According to Stillinger-Weber (force field), CdZn3S2Se2 (space group P3m1) (+2.4% uniaxial strain along [1-100]) has an E_strain of 3.527 meV/atom and an applied uniaxial stress (σ > 0 for tension) of 2.149 GPa.
At the DFT (PBE) level, InGa2NAs2 (space group P3m1) shows a heat of formation of 0.1 eV/atom.
At the hybrid DFT (HSE06) level, Nb3V2N5 (space group C2/m) (remark: not the ground state) shows a max. atomic spin moment ms of 1.616 μ_B.
According to MACE-MPA-0 (machine-learned potential), BaTiS₃ (space group P3m1) has a heat of formation of -1.3 eV/atom.
According to DFT (PBEsol), Hf2NbGeO8 (space group C2/m) has a heat of formation of -2.7 eV/atom.
According to DFT (PBE), Hf₄SO₇ (space group P1) (-2% uniaxial strain parallel to [010]) has a computed electronic band gap of 3.3 eV.
According to DFT (LDA), TiWO5 (space group I4mm) (at 3 GPa) has a computed electronic band gap of 0.7 eV.
At the optB88-vdW level, InGa2AlSe6 (space group R3) (-1.6% biaxial strain in the (0001) plane) (remark: doubtful) shows a near-Fermi-level density of states (DOS, window half-width ≈ 0.2 eV) of 0.011 states/eV per atom.
At the DFT (r2SCAN) level, a 2D sheet of BiSbSeTe₂ (remark: doubtful) shows an EA of 4.2 eV.
According to PET-OMat-S (machine-learned potential), Ge2SSe (space group P4/mmm) has a heat of formation of -0.2 eV/atom.
At the PBE+D3(BJ) level, InVP2Br2 (space group P-6m2) (-3% uniaxial strain along [1-100]) shows a computed electronic band gap of 0.0 eV.
According to DFT (r2SCAN), ordered Si₂.₅Ge₀.₅P₄ (space group Pm) (biaxially strained by +3% in the (010) plane) has a near-Fermi-level density of states (DOS, window half-width ≈ 0.4 eV) of 0.144 states/eV per atom.
At the DFT (r2SCAN) level, clinopyroxene MgGeO₃ (space group C2/c) (+1.2% uniaxial strain parallel to [001]) shows a CBM effective mass of 0.37 m_0.
At the PET-OMAD-S (machine-learned potential) level, ordered Cd₀.₇₅Zn₀.₂₅Se (space group Pm) (under uniaxial strain of +2.4% in the [100] direction, other dimensions fixed) shows an E_strain of 4.298 meV/atom and an applied uniaxial stress (σ > 0 for tension) of 2.118 GPa.
According to DFT (PBE), Nb3Mo5N8 (space group Cm) (-0.8% uniaxial strain along [100]) has a volume of 10 Å3/atom.
At the MACE-MPA-0 (machine-learned potential) level, MgTi₄O₈ (space group R-3m) (biaxially strained by +0.8% in the (0001) plane) shows a volume of 12 Å3/atom.
According to DFT (PBE), Rb₄Ni₆AuSn₂ (space group R-3m) has a volume of 25 Å3/atom.
According to DFT (PBEsol), β-Sn₃N₄ (space group P6₃/m) (remark: without LO-TO splitting) has a highest phonon wavenumber at q = 0 (without LO–TO splitting) of 761 cm-1.
At the PBE+D3(BJ) level, β-GaSe (space group P63/mmc) (-2.25% biaxial strain in the (0001) plane, other dimensions held) shows an E_strain of 10.36 meV/atom and an average in-plane stress (tensile positive) of -2.928 GPa.
According to revPBE, KYCuO₃ (space group Imm2) has a near-Fermi-level density of states (DOS, window half-width ≈ 0.2 eV) of 0.158 states/eV per atom.
At the DFT (PBEsol) level, a 2D sheet of CrOBr (biaxial strain ε∥ = +1.5%) shows an EA of 4.8 eV.
At the PBEsol+D3 level, Ga2TeSe (space group P-6m2) shows a volume of 27 Å3/atom.
According to PBE+U, KGd₂CuSe₄ (space group Cmcm) has a heat of formation of -1.7 eV/atom.
At the DFT (PBE) level, CsBaClBr2 (space group P4/mmm) shows an elastic constant C33 of 40.96 GPa and an elastic constant C44 of 2.92 GPa.